triclinic Mg4Si3GeN8 in P1, no. 1 by DFT-PBEsol → hole mass (harmonic mean over directions) 1.553 m_e
rhombohedral NiBaSe2 in R-3m, no. 166 by DFT-PBEsol (remark: doubtful) → hole mass (harmonic mean over directions) 1.026 m_e
paraelectric SbSI in Pnma, +1.2% uniaxial strain along [010] by r2SCAN+D3(BJ) (remark: doubtful) → hole mass (harmonic mean over directions) 0.575 m_e
tetragonal Nb2Al2Pb3BaO12 in I4mm, no. 107 by DFT-PBEsol (remark: doubtful) → hole mass (harmonic mean over directions) 0.897 m_e
anatase (titanium dioxide), biaxial ε∥ = +1.6%, (100) plane by LDA+U → hole mass (harmonic mean over directions) 1.490 m_e; vs lab value: unstrained TiO2 (anatase, I41/amd): hole mass = 0.8 m_e
baddeleyite-type hafnium oxide by DFT-PBEsol (remark: doubtful) → hole mass (harmonic mean over directions) 2.572 m_e
rhombohedral Al3Ga2P2As3 in R3m, no. 160 by DFT (LDA) → hole mass (harmonic mean over directions) 0.210 m_e
hexagonal zinc sulfide in P63mc, no. 186, biaxial ε∥ = +2%, (0001) plane by DFT-PBE → hole mass (harmonic mean over directions) 0.398 m_e; vs lab value: unstrained ZnS (wurtzite, P63mc): hole mass = 0.6 m_e
cubic sodium hexafluoroantimonate in Fm-3m, no. 225, uniaxial strain ∥ [110]: +1.6%, transverse dimensions constant by DFT-PBE (remark: doubtful) → hole mass (harmonic mean over directions) 5.504 m_e
Y2ZnO4 in R3m, -4.5% biaxial strain in the (11-20) plane by revPBE → hole mass (harmonic mean over directions) 2.119 m_e
In2GaAlP4 in R3m, +1.2% uniaxial strain along [11-20] by DFT-PBE → hole mass (harmonic mean over directions) 0.186 m_e, energy relative to the unstrained cell 1.016 meV/atom, uniaxial stress, positive in tension 1.172 GPa
monoclinic AlGaNa2O4 in P2/m, no. 10, at a pressure of 7.5 GPa by DFT-PBE (remark: doubtful) → hole mass (harmonic mean over directions) 1.293 m_e